Computed values

Task: estimate the r2SCAN meta-GGA result for Mo on an Al site at the Σ5 (310)[001] symmetric tilt grain boundary of θ-phase CuAl₂ (solute on the most highly compressed Al site, 0.91 nm² of boundary per solute atom) (remark: not checked against measurements).
Answer: segregation energy from a substitutional site in bulk CuAl2 (negative if bound) 0.41 eV

Task: estimate the DFT (PBEsol) result for diffusion of the interstitial N along the (112)[1-10] symmetric tilt grain boundary in C11b WSi2 (remark: not checked against measurements).
Answer: migration barrier (along [1-10]) 0.95 eV, migration barrier (along [11-1]) 1.10 eV, migration barrier in the easiest direction minus the bulk's 0.10 eV and migration barrier in the easiest direction minus the bulk's, plus the segregation energy -1.22 eV

Q: What does harmonic transition-state theory on r²SCAN+rVV10//rev-vdW-DF2 give for the reaction Rh(C2H4)(Cp)* → Rh(C2H4)* + (Cp)* on Rh(211) (remark: the same calculation in rev-vdW-DF2 missed its lab check on barriers; an adsorbate's ring lies on the surface, and has nearly left its metal; no saddle, as the path falls straight to the products; the slab's lower magnetic state isn't used)?
A: The log10 of the forward rate constant in s⁻¹ (200 °C) is 12.5, the log10 of the forward rate constant in s⁻¹ (300 °C) is 12.5 and the log10 of the forward rate constant in s⁻¹ (400 °C) is 12.6.

Task: estimate the RPBE result for O diffusion along the Σ13 (510)[001] symmetric tilt grain boundary in fcc Cu (remark: the same calculation in r2SCAN missed its lab check).
Answer: migration barrier of the interstitial O (along [001]) 0.31 eV and migration barrier of the interstitial O (along [1-50]) 1.20 eV

Task: estimate the HSE06 hybrid DFT result for W on Ga's site with added H near the interface of amorphous HfO2 on amorphous InGaZnO4 (2.8 Å into the amorphous InGaZnO4 from interface 1) (remark: one site in one model; includes a wider rearrangement of the stack; an unsure charge correction; its depth differs with its charge; not checked against measurements).
Answer: binding energy (positive if bound) relative to a free H atom (Fermi level at the VBM of amorphous InGaZnO4) 5.41 eV, binding energy (positive if bound) relative to a free H atom (Fermi level at mid-gap of amorphous InGaZnO4) 4.10 eV and binding energy (positive if bound) relative to a free H atom (Fermi level at the CBM of amorphous InGaZnO4) 2.79 eV

Task: estimate the r2SCAN meta-GGA result for an O atom (bonded to 4 Zn; 3.66 Å from the defect) at interstitial H (charge +1; as a hydroxyl; nearest metals Zn at 2.4 Å, Zn at 2.4 Å, Zn at 2.6 Å, In at 2.6 Å and In at 2.9 Å) in non-crystalline In-Zn oxide of metal composition In:Zn = 1:3 (remark: not checked against measurements; a learned potential made the glass; without the cell's charged background, about 0.2 eV higher per unit of positive charge; with the core hole its sign may differ).
Answer: initial-state O 1s binding-energy shift (relative to its element's mean in the defect-free film) 0.65 eV and initial-state O 1s binding-energy shift (relative to the same atom without the defect) 0.08 eV

Q: What does r²SCAN+rVV10 on rescaled rev-vdW-DF2 geometries give for Al/Ru-terminated RuAl(110) with one Ru atom in the outermost plane replaced by Hf (remark: the same calculation in rev-vdW-DF2 missed its lab check on pure metals; the slab may have a lower magnetic state)?
A: The substitution energy (Hf taken from solid Hf, Ru returned to solid Ru) is -0.68 eV and the segregation energy (from the like site 4.2 Å deep, negative if this site is favored) is -0.85 eV.

Q: What does HSE06 hybrid DFT give for a magnesium–tantalum defect pair (Mg_Hf–Ta_Hf) in hafnium dioxide (space group Pca2₁, orthorhombic) (charge 0, spin 1/2, about C1 symmetry, nucleus: Mg with 7 O at 2.10 to 2.44 Å, part of the defect, 2.1 Å from the atom with the most spin) (remark: this charge is never the stable one; the electron may be partly the host's own; the isotropic part lacks core polarization)?
A: The principal ²⁵Mg hyperfine value (smallest in size) is 2.26 MHz, the principal ²⁵Mg hyperfine value (middle in size) is 2.99 MHz and the principal ²⁵Mg hyperfine value (largest in size) is 3.01 MHz.

Q: What does HSE06 on r²SCAN geometries give for an O atom (bonded to 1 In, 1 Ga and 2 Zn; 3.20 Å from the defect) at an O vacancy holding one H (charge -1; as H on metal; the missing O was bonded to 2 In, 1 Ga and 1 Zn; nearest metals Zn at 2.0 Å, In at 2.2 Å, In at 2.3 Å, Ga at 2.5 Å and Ga at 3.3 Å) in amorphous In-Ga-Zn oxide (In:Ga:Zn = 4:1:1) (remark: such values missed their lab check; a learned potential made the glass; it may ionize in a larger cell; metals trap two of the electrons, and in HSE06 such forms are almost never as stable as charge +1; the sign means little, as η is near 1)?
A: The quadrupole coupling C_Q of ¹⁷O is 2.42 MHz.

Task: estimate the detailed balance with unit sticking on rev-vdW-DF2 result for Al(iPr-amd)I2* on Ni₂Al₃(101̄1), Al termination (iPr-amd: N,N'-diisopropylacetamidinate) (remark: this method missed its lab check on binding energies; some starts fell apart, so it may be short-lived).
Answer: log10 of the desorption rate constant in s⁻¹ (200 °C) -2.2, log10 of the desorption rate constant in s⁻¹ (300 °C) 1.7 and log10 of the desorption rate constant in s⁻¹ (400 °C) 4.5

Task: estimate the rev-vdW-DF2 result for the PCl₃/cubic TaN(100) adsorption system (bare surface, distorted) (coverage 0.65 per nm², reacted: split into P (on N and Ta) and 3 × Cl (on Ta), 3 P-Cl bonds opened) (remark: the same calculation in r2SCAN+rVV10 missed its lab check; the thin slab distorts; the surface is metastable, as it has a lower form).
Answer: reactive adsorption energy from the gas (negative if exothermic) -6.42 eV

Task: estimate the RPBE-D3(0) on r²SCAN+rVV10 geometries result for one F atom on free-standing graphene with a 21.8° tilt boundary of pentagons and heptagons (remark: r2SCAN+rVV10 missed the one such barrier measured; bonds of the sheet break open; partly strain, at r2SCAN+rVV10's lattice constant).
Answer: energy relative to the free atom (at the transition state for passing through) 3.04 eV, energy relative to ½ F2 (at the transition state for passing through) 4.01 eV and energy relative to an adatom on the pristine sheet (at the transition state for passing through) 4.57 eV

Task: estimate the HISS + transition-state theory with r²SCAN prefactors result for H at an interstitial site in low-density amorphous InGaZnO₄, ρ = 5.53 g cm⁻³ (model 2 (168 atoms/cell)) (remark: a learned potential made the glass; the activation energy is too high, to judge by measurements).
Answer: log10 of the defect's diffusivity in cm²/s (charge +1, at 100 °C) -18.1, log10 of the defect's diffusivity in cm²/s (charge +1, at 200 °C) -14.5, log10 of the defect's diffusivity in cm²/s (charge +1, at 300 °C) -12.3 and log10 of the defect's diffusivity in cm²/s (charge +1, at 400 °C) -10.7

Task: estimate the LAK on r²SCAN geometries result for an O atom (bonded to 3 In and 1 Zn at 2.05 to 2.29 Å) in amorphous multicomponent oxide with In, Ga and Zn cations in a mole ratio of 2:1:3 (melt-quench model no. 6, without defects) (remark: such values missed their lab check; a learned potential made the glass).
Answer: quadrupole coupling C_Q of ¹⁷O -1.81 MHz

Q: What does DFT (PBEsol) give for the band of the scissor of NH2 bonded to Hf and Si (one mode per cell) at the reacting site before the step N-Hf(NH2)(NMe2)2* + NH3 → N-Hf(NH2)2(NMe2)* + HNMe2 (earlier: Hf(NMe2)4 binds at N-H and loses NMe2 as HNMe2, then NH3 replaces the grafted group's NMe2 with NH2, releasing HNMe2) on β-Si₃N₄(0001) covered with NH₂ (6.0 nm⁻²) and NH (6.0 nm⁻²) (A_cell = 1.5 nm²) (remark: not checked against measurements)?
A: The infrared intensity (per cell, field normal to the surface) is 4.2 km/mol.

Q: What does PBEsol ΔSCF on r²SCAN+rVV10 geometries give for a surface Zr atom (bonded to 6 O, and to N of the adsorbate; 1.2 Å below the adsorbate-free surface's top heavy atom) beside the adsorbed product of the step O-Zr(C5H5)(NMe2)2* → O-Zr(C5H5)(NMeCH2)* + HNMe2 (earlier: ZrCp(NMe2)3 binds at O-H and loses NMe2 as HNMe2) on hydroxylated monoclinic ZrO2(-111), with 4.5 bridging OH per nm² (coverage 0.75 per nm²) (remark: its lab check passed, but had no case like this; its calibration, in a metal, may not carry over; the product may have lower forms; less sure, as electrons probably drifted into a level that the hole pulls down; less sure for a transition metal in a compound)?
A: The core-level Zr 3d5/2 binding energy (from the vacuum level of the adsorbate-free surface, calibrated to one measured line) is 185.79 eV.

Task: estimate the collision-limit rate theory on CCSD(T)//ωB97X-D3(BJ) result for the ligand-exchange pathway from ScH₂Cl + SiH₄ to ScH₃ + SiH₃Cl in the gas phase (remark: not checked against measurements; no saddle was found, and the real rate may be far lower).
Answer: log10 of an upper bound on the rate constant in cm³ molecule⁻¹ s⁻¹ (100 °C, high-pressure limit) -30.5, log10 of an upper bound on the rate constant in cm³ molecule⁻¹ s⁻¹ (200 °C, high-pressure limit) -26.0, log10 of an upper bound on the rate constant in cm³ molecule⁻¹ s⁻¹ (300 °C, high-pressure limit) -23.1 and log10 of an upper bound on the rate constant in cm³ molecule⁻¹ s⁻¹ (400 °C, high-pressure limit) -21.0

Task: estimate the DD-r²SCAN result for a magnesium–vacancy defect pair (Mg_Si–Vac_O) in low quartz (silicon dioxide) (M_tot = 0 μ_B at q = 0, M_tot = 1 μ_B at q = -1, metastable state at q = 0) (remark: it has rearranged away from the named sites).
Answer: mass-weighted displacement ΔQ between the charge states (0/-1) 5.77 amu^½ Å and largest displacement of an atom between the charge states (0/-1) 0.81 Å

Task: estimate the ωB97M-V/SMD//B3LYP-D4 result for the aqueous cleavage of the Ge-O bond of Ge(GeH3)3-OGeH3 (a cluster model of germanium's native oxide) by HF with H3O⁺ (3 further explicit waters, etchant at 1 mol/L, its parts already together, associative path) (remark: this method missed its lab check; a structure keeps a stray imaginary mode).
Answer: electronic energy of the reactant complex relative to the separated reactants -64.7 kJ/mol

Q: What does r2SCAN meta-GGA give for B on Si's site next to Ti on Hf's site in HfSiO4 (space group I41/amd) (charge -1, C2v symmetry)?
A: The mean distance from B to 4 O neighbours (for the defect's B) is 1.502 Å and the net spin moment is 0 μB.

Task: estimate the HISS result for Ca on Ga's site next to a vacancy of Ga in beta-Ga2O3 (space group C2/m) (on the Ga site with 4 O neighbours at a mean 1.84 Å and the Ga site with 6 O neighbours at a mean 2.00 Å, net spin 2 μB at charge +2 and 1 μB at charge +1, in a metastable form at charge +2 and +1) (remark: one charge is never the lowest (negative U); the same atoms are lower as another defect; may be a broken-symmetry spin state; such values missed their lab check).
Answer: relaxation energy (charge +2, from the geometry of charge +1) 1.19 eV, Huang Rhys factor (charge +2, from the geometry of charge +1) 30, effective phonon energy (charge +2, along the +2/+1 configuration coordinate) 34 meV, relaxation energy (charge +1, from the geometry of charge +2) 1.47 eV, Huang Rhys factor (charge +1, from the geometry of charge +2) 34 and effective phonon energy (charge +1, along the +2/+1 configuration coordinate) 39 meV

Task: estimate the HSE06 on r²SCAN geometries result for an O atom (bonded to 3 In; 3.02 Å from the defect) at interstitial H (charge -1; as H on metal; nearest metals In at 1.8 Å, Zn at 2.0 Å, Ga at 2.7 Å, In at 2.8 Å and Zn at 2.9 Å) in amorphous multicomponent oxide with In, Ga and Zn cations in a mole ratio of 3:1:2 (remark: such values missed their lab check; a learned potential made the glass; usually not the lowest form at this charge; includes a lasting rearrangement of the glass).
Answer: quadrupole coupling C_Q of ¹⁷O 5.22 MHz

Q: What does r²SCAN with semicore states give for a Ga atom (bonded to 4 O at 1.79 to 1.88 Å) in non-crystalline Ga-Zn oxide of metal composition Ga:Zn = 2:1 (melt-quench model no. 7, without defects) (remark: such values missed their lab check; a learned potential made the glass)?
A: The quadrupole coupling C_Q of ⁷¹Ga is 20.1 MHz.

Q: What does r²SCAN on r²SCAN+rVV10 geometries give for a surface Cu atom (bonded to O, and to C of the adsorbate; 0.6 Å below the adsorbate-free surface's top heavy atom) beside reacted Hf(MeCp)2Me(OMe) (split into C13H17HfO (on O) and CH3 (on Cu)) on clean Cu₂O(111) surface (adsorbed at a surface density of 0.81 × 10¹⁴ per cm²) (remark: another termination may be more stable; the surface is metastable, as it has a lower form; includes a rearrangement of the slab; other products may be lower)?
A: The Bader charge of Cu (ground state) is 0.35 e and the Bader charge of Cu (with the core hole, counting its charge) is 0.90 e.

Q: What does r2SCAN meta-GGA give for a lithium–nitrogen defect pair (Li_Mg–N_O) in magnesia (space group Fm3̄m, cubic) (ground-state structure at each charge state q) (remark: not checked against measurements)?
A: The relaxation volume (charge +3, Fermi level at the valence band top) is 15.6 Å³ and the relaxation volume (charge +3, Fermi level at the conduction band bottom) is 45.0 Å³.

Q: What does HSE06 hybrid DFT give for N on O's site near the interface of amorphous Al2O3 on amorphous InGaZnO4 (0.6 Å into the amorphous InGaZnO4 from interface 2, at a site bonded to 1 Al + 1 Ga + 1 In) (remark: one site in one model; the glass itself may hold the carrier; includes a wider rearrangement of the stack; not converged with the cell's size; an unsure charge correction; its depth differs with its charge; this method missed its lab check)?
A: The transition level above valence band of amorphous InGaZnO4 (+5/+1) is 1.73 eV, the transition level below conduction band of amorphous InGaZnO4 (+5/+1) is 0.90 eV, the transition level above valence band of amorphous Al2O3 (+5/+1) is 1.60 eV and the transition level below conduction band of amorphous Al2O3 (+5/+1) is 3.84 eV.

Q: What does r2SCAN meta-GGA give for InGaZnO4 (R3m) with Se on 11.1% of the Ga sites (1.4×10²¹ cm⁻³) (crystal with Ga and Zn in separate layers, periodic array of neutral dopants, at the undoped r2SCAN lattice, site symmetry m, no spin-orbit coupling) (remark: not checked against measurements; another form is close in energy, and other methods may prefer it)?
A: The computed mean energy of the minority-spin Se p level in the gap (above the valence band edge) is 2.04 eV, the computed bottom of the minority-spin Se p level in the gap (above the valence band edge) is 1.98 eV, the computed top of the minority-spin Se p level in the gap (above the valence band edge) is 2.07 eV, the filling of the minority-spin Se p level in the gap is 0.0 % and the share on Se of the minority-spin Se p level in the gap is 50 %.

Q: What does RPBE on r²SCAN geometries give for substitutional Ti on the Nb site in amorphous Ni₆₀Nb₄₀ (averaged over sites) (remark: not checked against measurements; a learned potential made the glass; only 2 sites gave a value; sites were chosen for an easy hop of the host's atom)?
A: The binding energy to a neighbouring Nb vacancy (positive if they attract) is 0.01 eV and the barrier to hop into a neighbouring Nb vacancy is 0.58 eV.

Task: estimate the ωB97M-V//ωB97X-D3(BJ) result for the gas-phase reaction CoCp2 + SiF(OSiH3)3 → CoCpF + Si(OSiH3)3(cyclo[CHCHCHCHCH]) (second reactant: a molecular model of a fluoride; surface modeled: silica) (remark: not checked against measurements).
Answer: reaction enthalpy at 298 K 170.8 kJ/mol, Gibbs energy of reaction at 100 °C and 1 bar 157.2 kJ/mol, Gibbs energy of reaction at 200 °C and 1 bar 153.6 kJ/mol, Gibbs energy of reaction at 300 °C and 1 bar 150.1 kJ/mol and Gibbs energy of reaction at 400 °C and 1 bar 146.6 kJ/mol

Task: estimate the optB88-vdW//rev-vdW-DF2 result for CH3I adsorbed on Si/Ti-terminated C54-TiSi2(131) (axes a < b < c) (remark: the same calculation in rev-vdW-DF2 missed its lab check on binding energies).
Answer: harmonic free energy of adsorption at 10 Pa (200 °C) 0.00 eV, harmonic free energy of adsorption at 10 Pa (300 °C) 0.22 eV and harmonic free energy of adsorption at 10 Pa (400 °C) 0.44 eV

Task: estimate the r²SCAN+rVV10 result for Ge on Al's site in Al2SbAs (space group P-4m2) (an ordered alloy).
Answer: Bader charge of the Ge atom (defect charge +1) 0.29 e

Task: estimate the transition-state theory on RPBE with r²SCAN+rVV10's prefactor result for a Bi adatom on Au(111) (remark: the same calculation in r2SCAN+rVV10 missed its lab check on barriers; only a scale, as the barrier is under 3 kT).
Answer: rate per path of hopping in the easiest direction (400 °C) 1.3e+11 s⁻¹